amorphous In-Ga-Zn oxide (In:Ga:Zn = 3:2:1), 12 Zn atoms, defect-free, quenched sample 3 by r2SCAN (remark: not checked against measurements; a learned potential made the glass) -> standard deviation over atoms of the initial-state Zn 1s shift 0.19 eV, lowest initial-state Zn 1s binding-energy shift (relative to their mean) -0.34 eV, highest initial-state Zn 1s binding-energy shift (relative to their mean) 0.37 eV